A Ca atom occupying an In lattice site (Ca(In)) (site 1 of 2) in cubic indium oxide (1 out of 16) was studied in SevenNet-l3i5 (machine-learned potential), where its substitution energy E_sub equals -2.11 eV.
A Zr atom occupying a vanadium lattice site (Zr(V)) (site 2 of 3) in trigonal Ba5V5O14 (space group P-3m1) (1 out of 5) was studied in LDA (remark: doubtful: it includes the strain energy of another functional's geometry), where its substitution energy E_sub equals -1.59 eV.
Within r²SCAN, a neutral H interstitial (H(i)) in orthorhombic HfPtGe (space group Pnma) (pure-element reservoirs, 24-atom supercell) is found to have a formation enthalpy of 0.63 eV.
Within r²SCAN, monoclinic BaCa2Ag3O6 (space group C2/m) is found to have a cell volume per atom of 14.6 Å³/atom.
Within r²SCAN, the (11-20) face of hexagonal Sc4ZnC2Bi (space group P-6m2) (8.4 Å thick layer) is found to have a calculated bandgap energy of 0.00 eV.
The (110) surface of Sc3Zr (space group P4/mmm) (11.3 Å film) was studied in HSEsol, where its density of states N(E) averaged over approximately E_F ± 0.2 eV equals 1.106 states/eV per atom.
A 2D slab of monoclinic ordered GaTe0.375Se0.625 (space group Cm) (thickness 1 layer) was studied in LDA (remark: doubtful: it includes the strain energy of another functional's geometry), where its formation energy per atom equals -0.42 eV per atom.
Within PBEsol, tetragonal Ra2TeF2 (space group I4/mmm) is found to have a bulk modulus K of 40 GPa.
Se substituting for Zn in Cu2ZnSnS4 (space group I-42m) (1 in 4) was studied in MS-PBEl (remark: doubtful: it includes the strain energy of another functional's geometry), where its substitution energy E_sub equals 3.29 eV.
Within r²SCAN, a thin (110)-oriented layer of MoIr (around 10 Å thick, {100} surface in the parent cubic setting) is found to have a calculated bandgap energy of 0.00 eV.
Within LDA, a 2D slab of monoclinic ordered Hf0.5Zr0.25Ti0.25Se2 (space group P2) (thickness 1 layer) is found to have a calculated lowest direct bandgap of 0.220 eV.
A neutral Ti interstitial in Nb3TiC2Ge2 (space group P3m1) (32-atom cell) was studied in r²SCAN, where its maximum atomic displacement in the host lattice equals 1.883 angstrom.
monoclinic Pt2Te3 (space group C2/m) was studied in r²SCAN+D3(BJ)-ATM, where its density of states N(E) averaged over approximately E_F ± 0.4 eV equals 0.316 states/eV per atom.
tetragonal TiV2Cr (space group P4/mmm) was studied in mBEEF (remark: doubtful: it includes the strain energy of another functional's geometry), where its formation energy per atom equals 0.09 eV per atom.
The (100) face of monoclinic TaNb2Al9 (space group C2/m) (8.5 Å thick layer) was studied in MACE-MPA-0 (machine-learned potential), where its surface energy equals 2.12 J/m².
Within SCAN, a C atom occupying an O lattice site (C(O)) (3-fold site) in monoclinic barium bismuthate (space group C2/m) (8.33% C doping) is found to have a density of states N(E) averaged over approximately E_F ± 0.4 eV of 0.152 states/eV per atom.
Within HSE12, a thin (100)-oriented layer of CaPdBi (ca. 11 Å thick, in the ordered crystal's own setting) is found to have a density of states N(E) averaged over approximately E_F ± 0.2 eV of 0.310 states/eV per atom.
SrCaIr4In4 (space group Cmmm) was studied in PET-OMAD-S (machine-learned potential), where its cell volume per atom equals 21.6 Å³/atom.
Within PBEsol, the (100) face of monoclinic Mn2Fe3 (space group C2/m) (11.5 Å thick layer) is found to have a mean nearest-neighbour (NN) spacing of 2.380 angstrom, a slab thickness d between the centres of the outermost atoms of 10.21 angstrom and a smallest interatomic separation of 2.373 angstrom.
Within PET-OMat-S (machine-learned potential), the (110) face of tetragonal ordered Cd0.5Hg0.5S (space group I-42d) (8.3 Å thick layer) is found to have a surface energy of 0.24 J/m².
orthorhombic SrAgAl2Si (space group Imm2) was studied in r²SCAN+SOC, where its cell volume per atom equals 20.8 Å³/atom.
Within HSE06, the (10-10) face of hexagonal BaO (barium oxide) (space group P63/mmc) (7.8 Å thick layer) is found to have a mean nearest-neighbour (NN) spacing of 2.529 angstrom, a slab thickness d between the centres of the outermost atoms of 5.271 angstrom and a smallest interatomic separation of 2.518 angstrom.
rhombohedral V2O3 (vanadium sesquioxide) (space group R-3) was studied in PBEsol, where its cell parameter a equals 4.768 angstrom and its lattice parameter c equals 14.76 angstrom.
WC-type zirconium monotelluride was studied in r²SCAN, where its bulk modulus K equals 100 GPa.